Simulation summary

We ran r2SCAN shifted to the HSE06 gap on CrSSb (P213, no. 198) and found that its direct absorption at 589 nm is 34 per μm and its efficiency of an ideal solar cell 0.5 μm thick by direct absorption is 16.7 %.
We ran r2SCAN+rVV10 shifted to the HSE06 gap on RbK2As (Fm-3m) and found that its direct absorption at 589 nm is 6.4 per μm and its efficiency of an ideal solar cell 0.5 μm thick by direct absorption is 30.6 %.
When AtMoS (F-43m, no. 216) is calculated with r2SCAN shifted to the HSE06 gap + SOC, the direct absorption at 589 nm is 16 per μm and the efficiency of an ideal solar cell 0.5 μm thick by direct absorption is 11.5 %.
When CuIrSnZr (F-43m, no. 216) is calculated with r2SCAN shifted to the HSE06 gap, the direct absorption at 589 nm is 43 per μm and the efficiency of an ideal solar cell 0.5 μm thick by direct absorption is 10.4 %.
We ran r2SCAN shifted to the HSE06 gap on full-Heusler CrRu2Si and found that its direct absorption at 589 nm is 52 per μm and its efficiency of an ideal solar cell 0.5 μm thick by direct absorption is 11.7 %.
When silver astatide (F-43m, no. 216) is calculated with r2SCAN shifted to the HSE06 gap + SOC, the direct absorption at 589 nm is 8.5 per μm and the efficiency of an ideal solar cell 0.5 μm thick by direct absorption is 23.5 %.
When tristrontium diphosphide (Ia-3, no. 206) is calculated with r2SCAN+rVV10 shifted to the HSE06 gap, the direct absorption at 589 nm is 0.00 per μm and the efficiency of an ideal solar cell 0.5 μm thick by direct absorption is 11.8 %.
When Rb2CuRhF6 (Fm-3m) is calculated with r2SCAN shifted to the HSE06 gap, the direct absorption at 589 nm is 37 per μm and the efficiency of an ideal solar cell 0.5 μm thick by direct absorption is 20.7 %.
When A-site-ordered spinel Cr4GaLiS8 is calculated with r2SCAN shifted to the HSE06 gap, the direct absorption at 589 nm is 0.00 per μm and the efficiency of an ideal solar cell 0.5 μm thick by direct absorption is 16.3 %.
When FeSSe (P213, no. 198) is calculated with r2SCAN shifted to the HSE06 gap, the direct absorption at 589 nm is 0.77 per μm and the efficiency of an ideal solar cell 0.5 μm thick by direct absorption is 17.8 %.
When InO6RuSr2 (Fm-3m, no. 225) is calculated with r2SCAN shifted to the HSE06 gap, the direct absorption at 589 nm is 0.00 per μm and the efficiency of an ideal solar cell 0.5 μm thick by direct absorption is 4.2 %.
We ran r2SCAN+rVV10 shifted to the HSE06 gap on RbUS3 (Pm-3m) and found that its direct absorption at 589 nm is 28 per μm and its efficiency of an ideal solar cell 0.5 μm thick by direct absorption is 30.7 %.
We ran r2SCAN shifted to the HSE06 gap on EuTiF6 (Fm-3m) and found that its direct absorption at 589 nm is 0.00 per μm.
When MnSc2Se4 (Fd-3m, no. 227) is calculated with r2SCAN shifted to the HSE06 gap, the direct absorption at 589 nm is 0.41 per μm and the efficiency of an ideal solar cell 0.5 μm thick by direct absorption is 13.7 %.
When LaCu3Cr4O12 (Im-3) is calculated with r2SCAN+U shifted to the HSE06 gap, the direct absorption at 589 nm is 34 per μm and the efficiency of an ideal solar cell 0.5 μm thick by direct absorption is 25.6 %.
We ran r2SCAN+rVV10 shifted to the HSE06 gap on Cl6Cs2HgSn (Fm-3m, no. 225) and found that its direct absorption at 589 nm is 42 per μm and its efficiency of an ideal solar cell 0.5 μm thick by direct absorption is 9.8 %.
We ran r2SCAN shifted to the HSE06 gap on chromium(III) nitride (Immm, no. 71) and found that its direct absorption at 589 nm is 9.5 per μm and its efficiency of an ideal solar cell 0.5 μm thick by direct absorption is 17.9 %.
We ran r2SCAN+U shifted to the HSE06 gap on NiO6Sr2Ti (Fm-3m, no. 225) and found that its direct absorption at 589 nm is 6.6 per μm and its efficiency of an ideal solar cell 0.5 μm thick by direct absorption is 16.9 %.
When BaSrAuBi (F-43m) is calculated with r2SCAN+rVV10 shifted to the HSE06 gap, the direct absorption at 589 nm is 33 per μm and the efficiency of an ideal solar cell 0.5 μm thick by direct absorption is 16.1 %.
When half-Heusler ScPdBi (F-43m) is calculated with r2SCAN shifted to the HSE06 gap, the direct absorption at 589 nm is 43 per μm and the efficiency of an ideal solar cell 0.5 μm thick by direct absorption is 6.4 %.
We ran r2SCAN+rVV10 shifted to the HSE06 gap on Cs2I6NaRh (Fm-3m, no. 225) and found that its direct absorption at 589 nm is 4.6 per μm and its efficiency of an ideal solar cell 0.5 μm thick by direct absorption is 15.1 %.
We ran r2SCAN shifted to the HSE06 gap on half-Heusler GeHfPt (F-43m, no. 216) and found that its direct absorption at 589 nm is 3.8 per μm and its efficiency of an ideal solar cell 0.5 μm thick by direct absorption is 15.8 %.
When BiRhTe (P213, no. 198) is calculated with r2SCAN shifted to the HSE06 gap, the direct absorption at 589 nm is 79 per μm and the efficiency of an ideal solar cell 0.5 μm thick by direct absorption is 7.7 %.
When Co3MnS4 (P-43m, no. 215) is calculated with r2SCAN shifted to the HSE06 gap, the direct absorption at 589 nm is 0.00 per μm and the efficiency of an ideal solar cell 0.5 μm thick by direct absorption is 10.4 %.